Simulation summary

According to r2SCAN+SOC, the (0001) surface of Au2Sb (P63/mmc) (4.3 Å film) (remark: doubtful) has an electronic DOS in a window of about ±0.2 eV centered on the Fermi energy of 0.605 states/eV per atom.

At the MACE-MPA-0 (machine-learned potential) level, tetragonal CdCuAgSiTe4 (I-4) shows a G_VRH of 14.93 GPa, a VRH Young's modulus of 39.99 GPa, an elastic stiffness constant C11 of 55.44 GPa, an elastic stiffness constant C12 of 36.95 GPa, an elastic stiffness constant C13 of 34.36 GPa and an elastic stiffness constant C33 of 51.91 GPa.

According to SG4, the tetragonal Mo4Zr(100) surface (I4/m) (7.2 Å slab) has an electronic DOS in a window of about ±0.2 eV centered on the Fermi energy of 0.909 states/eV per atom.

According to DFT (PBEsol), a neutral Nb-on-Co antisite defect (Nb_Co) in tetragonal CoRhNb2 (P4/mmm) (supercell size: 32 atoms, reference: pure elements) (remark: doubtful) has a formation enthalpy of 1.02 eV.

According to DFT (PBEsol), orthorhombic Al4Ba3 (Immm) has an electronic DOS in a window of about ±0.2 eV centered on the Fermi energy of 1.095 states/eV per atom, a G_VRH of 11.58 GPa, a VRH Young's modulus of 30.29 GPa, a Poisson's ratio (Hill) of 0.308, a polycrystalline P-wave velocity of 3.378 km/s and a transverse acoustic velocity vT in polycrystalline form of 1.780 km/s.

According to hybrid DFT (HSE06), a neutral S-site vacancy (V_S) (next to 1 Ag, 1 Sc and 2 Zr) in orthorhombic ZrAgScS4 (Imma) (28 atoms/cell) has a calculated width of the largest electronic gap close to EF of 1.412 eV and a calculated energy of the lowest unoccupied state relative to the highest occupied state of 1.412 eV.

According to DFT (PBEsol), Sc-site Hf (Hf_Sc) (next to 8 Sc and 4 Y) in tetragonal Sc3Y2 (I4/mmm) (site fraction 1/15) has an electronic DOS in a window of about ±0.4 eV centered on the Fermi energy of 1.682 states/eV per atom.

At the PBEsol+DMFT level, Cu-site Pd (Pd_Cu) (site 1 of 2) in kesterite CZGeS (I-4) (site fraction 1/8) shows a largest persistent d-electron local moment in the paramagnet of 0.023 μB and a largest instantaneous d-shell magnetic moment of 0.456 μB.

At the hybrid DFT (HSE06) level, a neutral C-site vacancy (V_C) (next to 5 Hf and 1 Zr) in tetragonal ZrHfCN (P4mm) (supercell size: 48 atoms, reference: pure elements) (remark: doubtful: it includes the strain energy of another functional's geometry) shows a formation enthalpy of 1.92 eV.

According to DFT (LDA), the (100) surface of Ti2VSi2Ge (Cmmm) (10.6 Å film) has a WF of 4.17 eV.

According to DFT (PBEsol), orthorhombic AlGa5Mg6 (Immm) (remark: without LO-TO splitting) has a highest phonon wavenumber at q = 0 (without LO–TO splitting) of 269 1/cm.

According to WC, the rhombohedral nickel(II) stannate(10-11) surface (R-3) (8.6 Å slab) has an E_surf of 1.53 J m⁻².

According to DFT (r2SCAN), the (010) surface of CaZrO3 (Cmcm) (20.7 Å film) has an electron affinity χ of 0.99 eV.

According to vdW-DF-cx, the hexagonal Ni3V(10-10) surface (P63/mmc) (8.5 Å slab) has an electronic DOS in a window of about ±0.2 eV centered on the Fermi energy of 0.738 states/eV per atom.

According to DFT (r2SCAN), In4Ga2P3Sb3 (C2) has a calculated width of the largest electronic gap close to EF of 0.490 eV and a calculated energy of the lowest unoccupied state relative to the highest occupied state of 0.490 eV.

According to DFT (PBEsol), the tetragonal PtHf2Si2(100) surface (P4/mbm) (6.3 Å slab) has an electron affinity χ of 3.74 eV.

At the hybrid DFT (HSE06) level, Mg3Pt12Ge (P4/mmm) shows an electronic DOS in a window of about ±0.4 eV centered on the Fermi energy of 0.558 states/eV per atom.

According to r2SCAN+SOC, Si-site Ga (Ga_Si) in Mn5Si3-type Y5Si3 (site fraction 1/12) has an electronic DOS in a window of about ±0.4 eV centered on the Fermi energy of 0.565 states/eV per atom.

At the DFT (r2SCAN) level, Si-site Al (Al_Si) (next to 1 Mo, 5 Si and 4 W) in orthorhombic MoW2HfSi8 (Fmmm) (site fraction 1/16) shows a substitutional energy of 0.14 eV.

According to hybrid DFT (HSE06), monoclinic V2Ti5HfN4 (Pm) has an electronic DOS in a window of about ±0.4 eV centered on the Fermi energy of 0.352 states/eV per atom.

At the PBEsol+SOC level, a neutral Ag vacancy in KAgF4 (I4/mcm) (24-atom cell) shows a M_tot per cell of 2.987 μB, a largest local spin magnetic moment μ_spin of 0.544 μB and a maximum absolute local orbital moment of 0.097 μB.

At the DFT (PBEsol) level, a (110) surface slab of Co2TiSi (approximately 8 Å thick, with Rh on the outermost Co sites) (remark: doubtful) shows an electronic DOS in a window of about ±0.2 eV centered on the Fermi energy of 0.655 states/eV per atom and a largest local spin magnetic moment μ_spin of 0.634 μB.

According to hybrid DFT (HSE06), the tetragonal Cu4NiPt4(001) surface (I4/mmm) (7.3 Å slab) has an electronic DOS in a window of about ±0.2 eV centered on the Fermi energy of 0.468 states/eV per atom.

According to DFT (r2SCAN), orthorhombic AuRhLa3 (Cmcm) has a ΔEf of -0.71 eV/atom.